Calculations on PtCu2Al (I-4m2) with DFT (PBEsol) (remark: without LO-TO splitting) yield a maximum zone-center phonon frequency (no LO-TO splitting) of 291 cm^-1.